Simulation summary

crystal	symmetry	theory	remark	result
Ba3 N1 Na1	P6₃/mmc, #194	r²SCAN	the magnetic order is undecided	largest atom-resolved magnetic moment 0.05 μ_B; volume magnetization μ0M 0.02 T; unsigned degree of spin polarisation at EF 15 %
Gd1 Rh2 Zn1	P4/mmm, #123	r²SCAN	the magnetic order is undecided	largest atom-resolved magnetic moment 6.99 μ_B; volume magnetization μ0M 0.00 T; unsigned degree of spin polarisation at EF 0.00 %; ferromagnetic stabilization energy relative to the lowest competing magnetic order -2 meV per magnetic atom
Pd15 Se32 Ti1	P1, #1	r²SCAN	the magnetic order is undecided	largest atom-resolved magnetic moment 0.67 μ_B; volume magnetization μ0M 0.02 T; unsigned degree of spin polarisation at EF 37 %; ferromagnetic stabilization energy relative to the lowest competing magnetic order 0.0 meV per magnetic atom
Zr2Co2Pb	P4/mbm	r²SCAN	-	largest atom-resolved magnetic moment 1.48 μ_B; volume magnetization μ0M 0.00 T; unsigned degree of spin polarisation at EF 0.00 %; ferromagnetic stabilization energy relative to the lowest competing magnetic order -65 meV per magnetic atom
Al2 Mn3 Th1	Cmmm, #65	r²SCAN	-	largest atom-resolved magnetic moment 3.51 μ_B; volume magnetization μ0M 0.37 T; unsigned degree of spin polarisation at EF 7 %; ferromagnetic stabilization energy relative to the lowest competing magnetic order -105 meV per magnetic atom
Fe5 Sn7	I4mm, #107	r²SCAN	-	largest atom-resolved magnetic moment 2.64 μ_B; volume magnetization μ0M 0.00 T; unsigned degree of spin polarisation at EF 0.00 %; ferromagnetic stabilization energy relative to the lowest competing magnetic order -10 meV per magnetic atom
Bi1 F48 Ga7 Ti8	P1̄, #2	r²SCAN+U	the magnetic order is undecided	largest atom-resolved magnetic moment 0.73 μ_B; volume magnetization μ0M 0.11 T; ferromagnetic stabilization energy relative to the lowest competing magnetic order 0.0 meV per magnetic atom
Al1 Fe2	P3̄m1, #164	r²SCAN	-	largest atom-resolved magnetic moment 2.70 μ_B; volume magnetization μ0M 1.51 T; unsigned degree of spin polarisation at EF 61 %; ferromagnetic stabilization energy relative to the lowest competing magnetic order 39.8 meV per magnetic atom
Ca7 Mg4 Ni1 O12	P3m1, #156	PBE0	the magnetic order is undecided	largest atom-resolved magnetic moment 1.73 μ_B; volume magnetization μ0M 0.08 T; ferromagnetic stabilization energy relative to the lowest competing magnetic order 0.0 meV per magnetic atom
Fe1 La4 O18 Si5	Pm, #6	r²SCAN	the magnetic order is undecided	largest atom-resolved magnetic moment 2.90 μ_B; volume magnetization μ0M 0.11 T; ferromagnetic stabilization energy relative to the lowest competing magnetic order 0.0 meV per magnetic atom
Pa2 S6 V1	P2₁/c, #14	r²SCAN+rVV10	-	largest atom-resolved magnetic moment 1.86 μ_B; volume magnetization μ0M 0.19 T; ferromagnetic stabilization energy relative to the lowest competing magnetic order 8 meV per magnetic atom
Nb1 S1 Se1	Pnma, #62	r²SCAN+rVV10	the magnetic order is undecided	largest atom-resolved magnetic moment 0.47 μ_B; volume magnetization μ0M 0.16 T; unsigned degree of spin polarisation at EF 69 %; ferromagnetic stabilization energy relative to the lowest competing magnetic order 2 meV per magnetic atom